At the r2SCAN+rVV10 level, rhombohedral Tl3Ho3US8 in No. 166 (remark: 4f levels left out) shows a formation energy with spin-orbit coupling of -1.692 eV/atom.
According to DFT (r2SCAN), LiAlSe2 in Pna21 has a hole polaron mass of 1.7 m_e.
At the DFT (r2SCAN) level, the 193Ir Mössbauer resonance in trigonal CdIrAsO6 in No. 163 shows a quadrupole splitting (Ir) of -0.95 mm/s, a field gradient Vzz (Ir) of -6.18 ×10²¹ V/m² and a field gradient's asymmetry (Ir) of 0.00.
According to r2SCAN with HSE06 band edges, Hf on the Y site (Hf_Y) in monoclinic YOF in No. 14 (at the defect's most favorable μ limit) has a formation energy with Fermi level in mid gap of -0.76 eV.
According to r2SCAN + spin-orbit coupling, conduction electrons in monoclinic K2Cu2GeS4 in No. 13 has a highest power factor over relaxation time (300 K) of 5.4 ×10¹⁰ W/(m K² s) and a highest power factor over relaxation time (600 K) of 9.6 ×10¹⁰ W/(m K² s).
At the DFT (r2SCAN) level, monoclinic Ca3Sm2UP6 in No. 12 (remark: 4f levels left out) shows a formation energy with spin-orbit coupling of -1.491 eV/atom.
According to r2SCAN+rVV10, tetragonal Cs9GaO4 in No. 140 has a band centre from the valence band top (filled shells, Cs 5p) of -10.54 eV, a band centre from the valence band top (filled shells, Ga 4s) of -6.22 eV and a band centre from the valence band top (filled shells, Ga 4p) of -4.17 eV.
According to r2SCAN+U, monoclinic TiO in No. 12 has a mean Bader charge (Ti) of 1.42 e and a mean Bader charge (O) of -1.42 e.
At the r2SCAN + spin-orbit coupling level, orthorhombic MnAu5Zn6 in No. 71 shows an orbital moments (spins along b, Mn) of 0.005 μB and an orbital moments (spins along a, Mn) of 0.000 μB.
According to r2SCAN+rVV10, Ga2AlAsTe3 in Cm has a rms displacement at 298 K (As, a) of 0.096 Å, a rms displacement at 298 K (As, b) of 0.098 Å, a rms displacement at 298 K (As, c) of 0.098 Å, a rms displacement at 298 K (Te, a) of 0.105 Å, a rms displacement at 298 K (Te, b) of 0.121 Å and a rms displacement at 298 K (Te, c) of 0.106 Å.
According to r2SCAN with HSE06 band edges, F on O's site in B-Nb2O5 in C2/c (site 8f at 0.11 0.45 0.97, in the growth that favours it most) (remark: further charges may be stable) has a formation energy with Fermi level at valence band top (charge +1) of -3.27 eV and a formation energy with Fermi level at valence band top (charge 0) of 0.39 eV.
According to DFT (r2SCAN), monoclinic Y8PtAu2 in No. 12 has a states at Fermi level with spin-orbit coupling of 0.63 per eV per atom.
According to hybrid DFT (HSE06), orthorhombic LiPu2N3 in No. 71 has a calculated band gap of 1.1 eV.
At the DFT (r2SCAN) level, the 197Au Mössbauer spectrum of La2AuGa in P4/mmm shows a quadrupole splitting (Au) of 0.14 mm/s, a field gradient Vzz (Au) of 1.29 ×10²¹ V/m² and a field gradient's asymmetry (Au) of 0.00.
At the DFT (r2SCAN) level, tetragonal Sc2OsZn in No. 123 shows a quadrupole coupling size (Os) of 382 MHz and a highest NQR line (Os) of 191 MHz.
At the DFT (r2SCAN) level, orthorhombic Sc3RhN in No. 63 shows a plasma frequency of 1.32 eV, a rms Fermi velocity of 1.89 ×10⁵ m/s, a resistivity times mean free path of 63.4 ×10⁻¹⁶ Ω m², a lowest plasma frequency of 1.18 eV, a highest plasma frequency of 1.51 eV and a resistivity times mean free path along best axis of 60.1 ×10⁻¹⁶ Ω m².
According to r2SCAN with hybrid band edges, a-Ti0.9Be0.1O1.9 on top of GaN (remark: a learned potential made the glass; this method missed its lab check) has a hole barrier of 1.141 eV.
According to DFT (r2SCAN), tetragonal Sr5Sn2As in No. 140 has a formation energy of -0.9 eV/atom.
At the DFT (r2SCAN) level, monoclinic Ca8MgAu2 in No. 12 shows a quadrupole coupling size (Au) of 65.1 MHz and a highest NQR line (Au) of 33.0 MHz.
According to r2SCAN+rVV10, the Co2Al9(001) [P21/c]/SiC(100) [F-43m] interface has a shortest distance across of 2.00 Å.
According to r2SCAN+U, trigonal ZnInMoF6 in No. 149 has a rms displacement at 298 K (F, c) of 0.181 Å and a rms displacement at 298 K (F, perpendicular to c) of 0.151 Å.
According to HSE06 + spin-orbit coupling, TiSe3 in P21/m has a undoped conductivity over relaxation time (900 K) of 1.0 ×10¹⁸ per Ω m s.
According to DFT (r2SCAN), the 197Au Mössbauer resonance in tetragonal LaAg3Au in No. 107 has a quadrupole splitting (Au) of -2.91 mm/s, a field gradient Vzz (Au) of -27.4 ×10²¹ V/m² and a field gradient's asymmetry (Au) of 0.00.
According to DFT (r2SCAN), orthorhombic RhPt in No. 59 has a field gradient's asymmetry (Rh) of 0.52, a field gradient Vzz (Pt) of -1.60 ×10²¹ V/m² and a field gradient's asymmetry (Pt) of 0.58.
According to r2SCAN + spin-orbit coupling, hexagonal TiCrP in No. 189 has an orbital moments (spins along c, Cr) of 0.007 μB and an orbital moments (spins along a, Cr) of 0.008 μB.
At the r2SCAN + spin-orbit coupling level, tetragonal CrMnNi2 in No. 139 shows an orbital moments (spins along c, Cr) of -0.007 μB, an orbital moments (spins along c, Mn) of 0.014 μB, an orbital moments (spins along a, Cr) of 0.002 μB and an orbital moments (spins along a, Mn) of 0.013 μB.
At the DFT (r2SCAN) level, the 193Ir Mössbauer resonance in orthorhombic Pd2IrSe2 in No. 72 shows a quadrupole splitting (Ir) of 1.43 mm/s, a field gradient Vzz (Ir) of 9.16 ×10²¹ V/m² and a field gradient's asymmetry (Ir) of 0.28.
At the DFT (r2SCAN) level, Ru2Br3Cl3 in Pm shows a Curie Weiss temperature of 26 K.
At the DFT (r2SCAN) level, the 197Au Mössbauer spectrum of La2CeAu2Zn2Si4 in Immm shows a quadrupole splitting (Au) of 3.17 mm/s, a field gradient Vzz (Au) of 29.7 ×10²¹ V/m² and a field gradient's asymmetry (Au) of 0.21.
According to DFT (r2SCAN), tetragonal Ti2NbMn3 in No. 123 has an energy above hull of 30 meV/atom.
At the G₀W₀@HSE06 level, orthorhombic Bi6Cu3S10I in No. 62 (r²SCAN-relaxed geometry) shows a calculated band gap of 1.5 eV.
According to r2SCAN+rVV10 with HSE06 band edges, Mn on the In site (Mn_In) in monoclinic Bi3InSn2Se8 in No. 12 (at the defect's most favorable μ limit) (remark: further charges may be stable) has a formation energy with Fermi level at valence band top (charge +4) of 1.23 eV, a formation energy with Fermi level at valence band top (charge +2) of 0.83 eV, a formation energy with Fermi level at valence band top (charge 0) of 0.67 eV and a formation energy with Fermi level at valence band top (charge -1) of 0.84 eV.